Simulation summary

hydroxylated anatase TiO2(001), with 4.7 terminal OH per nm², Ti atom (in HI2OTi; bonded to O and 2 I, and to 2 O of the surface) of the adsorbed product of the step O-TiI3* + H2O → O-TiI2(OH)* + HI (earlier: TiI4 binds at O-H and loses I as HI), coverage 0.78 per nm² by r2SCAN on r2SCAN+rVV10 geometries (remark: the real surface's full reconstruction is left out; the product may have lower forms) → Bader atomic charge q(Ti) in the electronic ground state 2.08 e, Q_Bader of Ti (final state, incl. core-hole charge) 1.79 e, increase in the adsorbate's Bader electron population with the core hole (an overestimate of the charge transfer) 0.52